First-principles data

| formula | system | method | remark | result |
|---|---|---|---|---|
| H abstraction from HCHO* forming HCO* and H* on Mo(110) functionalized with 2.3 acac per nm² | 1.75 nm² cell, acac: acetylacetonate | r2SCAN+rVV10//rev-vdW-DF2 | the same calculation in rev-vdW-DF2 missed its lab check on clean surfaces' barriers; the layer has a lower arrangement that the search missed | intrinsic activation energy of the surface step, from the adsorbed reactant 0.54 eV |
| the reaction CN* → C* + N* on Al/Cu-terminated η2-CuAl(001) (axes b < c < a) | - | RPBE//rev-vdW-DF2 | - | intrinsic activation energy of the surface step, from the adsorbed reactant 3.01 eV |
| H elimination from adsorbed SiH₂I₂ to adsorbed SiHI₂ on Si-terminated IrSi(011) (lattice axes b < a < c) carrying 5.1 F/nm² | surface cell area 1.57 nm² | RPBE//rev-vdW-DF2 | it may split as it lands; the saddle is mainly another motion than the bond's breaking; the reactant is unbound in this method, so this means little | intrinsic activation energy of the surface step, from the adsorbed reactant 0.02 eV |
| reaction Si2Cl6* → 2 SiCl3* on Si-terminated tetragonal MoSi2(112) precovered with 3.2 N(CH3)2 per nm² | surface cell area 1.24 nm² | r2SCAN+rVV10//rev-vdW-DF2 | the same calculation in rev-vdW-DF2 missed its lab check on clean surfaces' barriers; DFT didn't follow the whole path; further bonds break past the saddle | intrinsic activation energy of the surface step, from the adsorbed reactant 1.98 eV; transition-state energy relative to the gas-phase reactant 1.37 eV |
| dissociation of adsorbed N₂O into NO* and N* on Ru(0001) bearing 1.3 1,5-cyclooctadiene per nm² | 1.59 nm² cell, cod: 1,5-cyclooctadiene | r2SCAN+rVV10//rev-vdW-DF2 | the same calculation in rev-vdW-DF2 missed its lab check on clean surfaces' barriers | intrinsic activation energy of the surface step, from the adsorbed reactant 0.14 eV; E_a of the reverse step, with the products adsorbed apart as the reference 2.36 eV; transition-state energy relative to the gas-phase reactant -1.49 eV |
| Al(CH₃O)I₂* → AlI₂* + CH₃O* on D0₂₃ ZrAl₃(110) (Al-terminated) | - | optB88-vdW//rev-vdW-DF2 | the same calculation in rev-vdW-DF2 missed its lab check | intrinsic activation energy of the surface step, from the adsorbed reactant 0.76 eV; transition-state energy relative to the gas-phase reactant -2.29 eV |
| the reaction RhH(PF3)4* → Rh(PF3)4* + H* on Rh(111) precovered with 1.9 PF3 per nm² | 1.57 nm² cell | optB88-vdW//rev-vdW-DF2 | the same calculation in rev-vdW-DF2 missed its lab check on clean surfaces' barriers | intrinsic activation energy of the surface step, from the adsorbed reactant 0.12 eV; transition-state energy relative to the gas-phase reactant -1.92 eV |
| reaction AlH3(N(CH3)3)* → AlH3* + N(CH3)3* on Al/Cu-terminated θ-CuAl2(101) | - | RPBE//rev-vdW-DF2 | a bond is so stretched that an adsorbate may be little more than its pieces; the barrier may be far too high, as the path may not begin at the reactant's lowest pose; it probably has a faster way to split | intrinsic activation energy of the surface step, from the adsorbed reactant 0.51 eV |
| dissociation of adsorbed Ir(CH₂CHCH₂)(CO)₃ into adsorbed Ir(CH₂CCH₂)(CO)₃ and H on CH₂CHCH₂-precovered Ir(111) (3.1 CH₂CHCH₂ per nm²) | surface cell area 1.61 nm² | optB88-vdW//rev-vdW-DF2 | the same calculation in rev-vdW-DF2 missed its lab check on clean surfaces' barriers; a bond is so stretched that an adsorbate may be little more than its pieces; a ligand is bound by another atom than usual; the barrier may be far too high, as the path may not begin at the reactant's lowest pose | intrinsic activation energy of the surface step, from the adsorbed reactant 0.50 eV |
| formation of Al(N(CH₃)₂)* and Cl* from Al(N(CH₃)₂)Cl* on the RuAl(110) surface terminated by aluminum and ruthenium | - | rev-vdW-DF2 | this method missed its lab check | intrinsic activation energy of the surface step, from the adsorbed reactant 0.26 eV |
| the reaction Si3H8* → SiH3SiHSiH3* + H* on Si-terminated NbSi2(10-12) precovered with 9.1 Cl per nm² | 1.53 nm² cell | optB88-vdW//rev-vdW-DF2 | the same calculation in rev-vdW-DF2 missed its lab check on clean surfaces' barriers; the surface itself rearranges; an adsorbed state may be short-lived; it may split as it lands; the layer has a lower arrangement that the search missed; the barrier may be too high, as the path starts above the reactants' lowest state; the layer rearranges into a higher form than its reference, and a lower one may exist; the search may have missed a lower arrangement of the layer; may include a further rebuilding of the surface | intrinsic activation energy of the surface step, from the adsorbed reactant 2.41 eV |
| reaction PtCl2(CO)2* → PtCl(CO)2* + Cl* on Si-terminated PtSi(011) (axes b < a < c) precovered with 5.7 Cl per nm² | surface cell area 1.58 nm² | RPBE//rev-vdW-DF2 | the saddle has no imaginary mode on a rigid slab; the surface itself rearranges; the saddle is mainly another motion than the bond's breaking; the reactant is unbound in this method, so this means little | intrinsic activation energy of the surface step, from the adsorbed reactant 3.45 eV |
| reaction Hf(CH3O)(MeCp)2(NH)* → Hf(CH3O)(MeCp)2* + NH* on Hf/N-terminated HfN(100) | - | optB88-vdW//rev-vdW-DF2 | the same calculation in rev-vdW-DF2 missed its lab check | intrinsic activation energy of the surface step, from the adsorbed reactant 1.31 eV |
| dissociation of Ta(CH₃O)₅(NH₂)* into Ta(CH₃O)₅(NH)* and H* on N-terminated ε-TaN(101̄1) | - | rev-vdW-DF2 | this method missed its lab check | intrinsic activation energy of the surface step, from the adsorbed reactant 1.22 eV |
| reaction Al(iPr-amd)Cl* → Al(iPr-amd)* + Cl* on Al-terminated NiAl(100) | iPr-amd: N,N'-diisopropylacetamidinate | r2SCAN+rVV10//rev-vdW-DF2 | the same calculation in rev-vdW-DF2 missed its lab check | intrinsic activation energy of the surface step, from the adsorbed reactant 0.82 eV |
| reaction Co(acac)2* → Co(acac)* + acac* on Si-terminated CoSi2(111) precovered with 6.1 Co per nm² | 1.49 nm² cell, acac: acetylacetonate | rev-vdW-DF2 | this method missed its lab check on clean surfaces' barriers; the barrier may be too high, as the path starts above the reactants' lowest state | intrinsic activation energy of the surface step, from the adsorbed reactant 0.88 eV; transition-state energy relative to the gas-phase reactant -2.33 eV; transition-state destabilisation relative to the clean surface, both energies referenced to the gas (positive = less stable) -0.94 eV |